| compound | space group | method | remark | energy of formation [eV/atom] |
|---|---|---|---|---|
| Al<sub>3</sub>CuSc<sub>2</sub> | P3m1 | HSE | - | -0.47 |
| Al<sub>2</sub>CoPt<sub>2</sub> | I4/mmm | r²SCAN+rVV10 | - | -0.59 |
| PbNa<sub>2</sub>SiSe<sub>4</sub> | I-42m | LAK | - | -0.83 |
| Ga<sub>3</sub>In<sub>2</sub>NSb<sub>4</sub> | R3m | GGA-PBEsol | - | 0.16 |
| GaCuKF<sub>6</sub> | C2 | LAK | doubtful: it includes the strain energy of another functional's geometry | -2.76 |
| ScLaCd<sub>6</sub> | P4/mmm | r²SCAN | - | -0.28 |
| Pd9CuSn2 | P4/mmm | SevenNet-0 (machine-learned potential) | - | -0.34 |
| Ta3WAs4 | P-1 | GGA-PBEsol | - | -0.41 |
| InGaMgO4 | R3m | SCAN+rVV10 | - | -2.33 |
| Au<sub>3</sub>Cr | Pm-3m | TM | doubtful: it includes the strain energy of another functional's geometry | 0.09 |
| C<sub>10</sub>H<sub>6</sub>Br<sub>2</sub>AuI<sub>4</sub>N<sub>2</sub> | P-1 | rVV10 | doubtful: a missing or small moment may come from starting with too little spin, or none | -0.06 |
| Ru2Ge | P63/mmc | GGA-PBEsol | doubtful | 0.08 |
| Pd<sub>2</sub>PtFe<sub>2</sub>Mn | P2/m | r²SCAN | not the ground state; doubtful: it includes the strain energy of another functional's geometry | -0.28 |
| HgBe<sub>2</sub>CdS<sub>4</sub> | I-42m | GGA-PBEsol | - | -0.67 |
| Zn<sub>3</sub>HgSe<sub>2</sub>Te<sub>2</sub> | Pmm2 | optB88-vdW | - | -0.42 |
| RhCaF<sub>6</sub> | R-3m | GGA-PBEsol | - | -2.37 |
| AgGe<sub>2</sub>As<sub>3</sub> | Imm2 | HSE | - | 0.00 |
| Ag<sub>3</sub>ClI<sub>2</sub> | Imm2 | PET-MAD-S 1.6 (machine-learned potential) | - | -0.47 |
| Ga<sub>2</sub>InBSb<sub>4</sub> | P-4m2 | r²SCAN | - | 0.05 |
| AgCa<sub>2</sub>LiCl<sub>6</sub> | R3 | rSCAN | doubtful: it includes the strain energy of another functional's geometry | -2.16 |
| AlZr<sub>3</sub>Te | Cmcm | GGA-PBEsol | - | -0.39 |
| Mg2PbZn2Te5 | I-4m2 | PET-MAD-S 1.6 (machine-learned potential) | - | -0.69 |
| PbZn<sub>3</sub>Sn<sub>4</sub>Se<sub>2</sub>Te<sub>6</sub> | Pm | PET-OMAD-S (machine-learned potential) | - | -0.28 |
| Sc6ZnS2 | P-62c | WC | doubtful: it includes the strain energy of another functional's geometry | -0.90 |
| Ag2PtF6 | P-3m1 | PET-MAD-S 1.6 (machine-learned potential) | - | -1.46 |
| ZrO<sub>5</sub> | Cmcm | rev-vdW-DF2 | - | -1.22 |
| VTaSe<sub>4</sub> | P2/m | MS1 | doubtful: it includes the strain energy of another functional's geometry | -0.75 |
| Al<sub>4</sub>Ga<sub>3</sub>InN<sub>8</sub> | R3m | GGA-PBEsol | - | -0.94 |
| GaInPt<sub>4</sub>Hf<sub>4</sub>Sb<sub>2</sub> | I-4 | HSE | - | -1.15 |
| Li<sub>4</sub>Au | I4/m | r²SCAN+SOC | - | -0.32 |
| LaTaN2O | P4mm | DFT-LDA | - | -2.28 |
| CoPt<sub>3</sub>Hf<sub>4</sub> | Pm | r²SCAN+rVV10 | - | -0.96 |